Computed values

La₃YbO₄Se₃ in Amm2 by r2SCAN → magnetic moment 0.0 μB/atom
NbFe₄Pt in F-43m by r2SCAN → magnetic moment 1.5 μB/atom
Ag₃Pd₃RhO₈ in P-1 by r2SCAN → magnetic moment 0.1 μB/atom
Rb₅RuO₄F₂ in Amm2 by r2SCAN → magnetic moment 0.0 μB/atom
PdSb₂O₆ in P-31m by r2SCAN → magnetic moment 0.0 μB/atom
Y₂Zr in I4/mmm by r2SCAN → magnetic moment 0.0 μB/atom
Zn₄MnTe₄Se in I-4 by r²SCAN+rVV10 → magnetic moment 0.0 μB/atom
MgMnV4O12 in P1 by r²SCAN+U → magnetic moment 0.3 μB/atom
AgGa₂Se₄ in I-4 by r²SCAN+rVV10 → magnetic moment 0.1 μB/atom
V₆CoSi in Pm-3 by r2SCAN → magnetic moment 0.0 μB/atom
Tl₃ZnMn₂F₉ in P-3m1 by r²SCAN+U → magnetic moment 0.0 μB/atom
YCrO₃ in R-3c by r²SCAN+U → magnetic moment 0.0 μB/atom
CrMnRh₂ in Cmmm by r2SCAN → magnetic moment 0.0 μB/atom
orthorhombic Cr₂Mo₃O₁₂ in Pbcn by r²SCAN+U → magnetic moment 0.0 μB/atom
Zr₂AuAl₃ in R-3m by r2SCAN → magnetic moment 0.1 μB/atom
BaSrCa₂Rh in P4/mmm by r2SCAN → magnetic moment 0.1 μB/atom
Co₄Ni₄Pt in I4/mmm by r2SCAN → magnetic moment 1.2 μB/atom
CsK₂PuF₆ in R3 by r2SCAN → magnetic moment 0.5 μB/atom
Ti₃Pd₄Zn₂ in C2/m by r2SCAN → magnetic moment 0.0 μB/atom
RbCrMo₂O₈ in P-3m1 by r²SCAN+U → magnetic moment 0.0 μB/atom
Mn2GeO4 in Pbam by r²SCAN+U → magnetic moment 0.0 μB/atom
TaMnPt₂ in I4/mmm by r2SCAN → magnetic moment 0.0 μB/atom
V14WFe in Cmmm by r2SCAN → magnetic moment 0.1 μB/atom
NiRhNbO₆ in P4₂nm by r²SCAN+U → magnetic moment 0.0 μB/atom
Mn(NH₂)₂F₂ in C2/m by r²SCAN+rVV10 → magnetic moment 0.0 μB/atom
double perovskite Ba₂EuSbO₆ by r2SCAN → magnetic moment 0.6 μB/atom
K₃Na₂AgF₉ in C2/m by r2SCAN → magnetic moment 0.1 μB/atom
AgPtSbO6 in P-31c by r2SCAN → magnetic moment 0.0 μB/atom
Mg₁₄CrAl in P-6m2 by r2SCAN → magnetic moment 0.0 μB/atom
Am5As2O10Cl in C2/m by r2SCAN → magnetic moment 0.0 μB/atom
Rb₃Sr₂RhO₆ in C2/m by r2SCAN → magnetic moment 0.2 μB/atom
Ca₃Pa₂PuP₆ in C2/m by r2SCAN → magnetic moment 0.5 μB/atom